strontium tin selenide SrSn2Se5 (space group C2/c, monoclinic)
functional: r2SCAN
volume: 28.6 Å³ per atom

magnesium indium nitride Mg3InN3 (space group R3m, rhombohedral)
functional: AFQMC on cohesion (against r²SCAN)
correction by AFQMC to the cohesive energy: 0.01 eV per atom

LiCdCo2Mn4S8 (space group P-42m, tetragonal)
functional: r2SCAN
energy of formation: -0.92 eV per atom

AlB2-type CrB2 (space group P6/mmm)
functional: PBEsol
calculated band gap: 0.00 eV
expt.: band gap = 0 eV (a metal, no gap)

yttrium copper nickel sulfide YCuNiS4 (space group Pc, monoclinic)
functional: r²SCAN+rVV10
volume: 17.5 Å³ per atom

ordered ZnTe0.5S0.5 (space group I-42d, tetragonal)
functional: r²SCAN+rVV10
calculated band gap: 2.04 eV
expt.: ZnTe0.5S0.5 (alloy): band gap = 2.36 eV

SrYAlTiO6 (space group Pc, monoclinic)
functional: r2SCAN
shear modulus: 110 GPa
Young's modulus: 279 GPa

arsenopyrite-type FeAsTe
functional: PBEsol
shear modulus: 101.1 GPa
Young's modulus: 241 GPa

Li2MgTi3Sb2Te3 (space group R3m, rhombohedral)
functional: r2SCAN
net moment: 0.00 μB per atom

intermetallic Co3In4Ga3 (space group Im-3m, cubic)
functional: r2SCAN
shear modulus: 44 GPa
Young's modulus: 113 GPa

Li3YMn2Zr2N6 (space group Cm)
functional: HSE06
calculated band gap: 2.24 eV

zirconium molybdenum nitride Zr3MoN6 (space group Ia-3, cubic)
functional: r2SCAN
density: 6.05 g/cm³
energy above competing phases: 88 meV/atom
cohesive energy: 6.45 eV/atom

NaAgCuAuS2 (space group P2/m, monoclinic)
functional: r2SCAN
energy of formation: -0.47 eV per atom

Tl2Sb2SeS3 (space group P-1), (1-10) surface
functional: r2SCAN
surface energy: 0.12 J/m²

Fe2PdS4 (space group R-3m)
functional: r²SCAN+rVV10
remark: the magnetic order is undecided
net moment: 0.55 μB per atom

LaPt2PO (space group Cmcm, orthorhombic), NSP calculation
functional: r²SCAN+rVV10
energy of formation: -1.82 eV per atom

calcium indium germanide CaIn3Ge4 (space group P-3m1, trigonal)
functional: r2SCAN
volume: 25.1 Å³ per atom

CoGe2Se6 (space group C2/m)
functional: r²SCAN+rVV10
calculated band gap: 0.42 eV

BiRhRuO6 (space group P21/c)
functional: r²SCAN+rVV10
remark: the magnetic order is undecided
largest atomic moment: 1.29 μB
magnetisation: 0.06 T
size of the spin polarisation at Fermi level: 17 %
lead of parallel spins over the best other order: -111 meV per magnetic atom

Co2AlSi2 (space group P3m1), (01-12) surface, no spin
functional: r2SCAN
surface energy: 2.06 J/m²

barium zinc oxide BaZnO (space group I4/mmm, tetragonal)
functional: r2SCAN
energy of formation: -1.83 eV per atom

LiNO3 (lithium nitrate) (space group P6_322, hexagonal)
functional: GW (G0W0@r²SCAN)
calculated band gap: 6.43 eV

GeTcO3 (space group R-3, rhombohedral)
functional: r2SCAN
energy of formation: -1.46 eV per atom

CsI2Cl (space group R3m, rhombohedral)
functional: r2SCAN
energy of formation: -1.10 eV per atom